Computed values

Within r2SCAN meta-GGA, Cr₂Mo₃V₄ (#12) is found to have a L* (CIELAB colour) of 82, a colour parameter a* of -1, a b* coordinate in CIELAB colour space of 2 and a C*_ab of 3.
Sc3Pd4Ge4 (Immm) was studied in r2SCAN meta-GGA, where its calculated electronic band gap equals 0.0 eV.